Computed values

* Ti3ZnAl2(110) surface (P4/mmm, tetragonal), thickness t = 7.9 Å: PBEsol DOS within ~0.2 eV of EF 1.141 states/eV per atom
* δ′-strontium metasilicate, B_Si center (site 1 of 2), 1 of 8 replaced: PBE0 theoretical widest DOS gap near the Fermi level EF 3.681 eV, theoretical energy gap between occupied and unoccupied states 3.445 eV, total spin moment per cell 1 μ_B, maximum site-projected spin moment 0.387 μ_B
* MoSSe (Pnnm, orthorhombic), freestanding sheet, N = 3 layers: r2SCAN+D3(BJ) cleaving energy 0.48 J m-2
* Na2In2GeSe6 (Cc, monoclinic): PBEsol a 12.60 Å, b 8.234 Å, unit-cell edge length c 12.79 Å
* HfSiC2 (P63mc), Al substituting for Si (site 1 of 2), 8.33% Al: DD-r2SCANH (remark: doubtful: differences from other cells or methods may come from unequal k-meshes, smearings or other settings) theoretical widest DOS gap near the Fermi level EF 1.039 eV
* BaVN3(100) surface (Cmcm, orthorhombic), thickness t = 6.4 Å: r2SCAN DOS within ~0.2 eV of EF 0.162 states/eV per atom, spin polarization ratio near the Fermi energy 28.43 %, maximum site-projected spin moment 0.968 μ_B
* Mg2Hg2PbGe3As8 (C2, monoclinic): HSE06 theoretical bandgap 0.33 eV
* strontium tin oxide (Cmcm, orthorhombic): HSE06 ΔEf -2.20 eV per atom
* ScPdAu4 (C2/m), (010) surface, 8.6 Å film: PBEsol surface formation energy 1.38 J m-2
* Ba2AgZn3 (Fmmm, orthorhombic), Zn_i× center, relative to the pure elements, supercell of 24 atoms: HSE06 (remark: doubtful: it includes the strain energy of another functional's geometry) energy of formation 1.06 eV
* B11 TiAu (P4/nmm), (100) surface, 9.9 Å film: HISS E_vac − EF 3.62 eV
* Fe2PtAl3 (P4/mmm), (101) surface, 11.0 Å film: PBEsol+DMFT maximum long-time d-shell magnetic moment in the paramagnetic phase 2.455 μ_B, maximum short-time (τ = 0) d-shell moment 2.650 μ_B